Simulation summary

| Formula | Symmetry | System | Functional | Result |
|---|---|---|---|---|
| Sr3NdGe4O12 | #123 | - | r2SCAN+rVV10 | flat-surface solar absorptance 59 %; volume-normalized absorption cross-section of a small spherical particle in water, averaged over λ = 700–1350 nm 36.5 μm² per μm³; volume-normalized absorption cross-section of a small spherical particle in water, averaged over λ = 400–700 nm 1.2 μm² per μm³ |
| vanadium platinum nitride V3PtN | #221 | - | DFT (r2SCAN) | flat-surface solar absorptance 40 %; visible light transmittance of a film 10 nm thick 18 %; negative of the ratio of the real to the imaginary part of the permittivity at 633 nm 0.04; reflectivity at 633 nm 60 %; average interband ε2 from 800 to 2500 nm 46.8; volume-normalized absorption cross-section of a small spherical particle in water, averaged over λ = 700–1350 nm 3.4 μm² per μm³ |
| vanadium osmium nitride V3OsN | #221 | - | DFT (r2SCAN) | flat-surface solar absorptance 35 %; visible light transmittance of a film 10 nm thick 18 %; negative of the ratio of the real to the imaginary part of the permittivity at 633 nm 0.02; reflectivity at 633 nm 54 %; average interband ε2 from 800 to 2500 nm 67.4; volume-normalized absorption cross-section of a small spherical particle in water, averaged over λ = 700–1350 nm 3.1 μm² per μm³ |
| titanium vanadium oxide Ti3V2O6 | #12 | wavelength: 633, thickness: 10 | DFT (r2SCAN) | flat-surface solar absorptance 59 %; visible light transmittance of a film 10 nm thick 33 %; width of the spectral range with hyperbolic behavior 0.00 eV; reflectance difference between polarizations at 633 nm 13 points; volume-normalized absorption cross-section of a small spherical particle in water, averaged over λ = 400–700 nm 20.2 μm² per μm³; volume-normalized absorption cross-section of a small spherical particle in water, averaged over λ = 700–1350 nm 4.3 μm² per μm³ |
| Al20Si4P15 | #51 | - | DFT (r2SCAN) | flat-surface solar absorptance 68 %; visible light transmittance of a film 200 nm thick 1 %; reflectivity at 555 nm 33 %; reflectance difference between polarizations at 555 nm 11 points |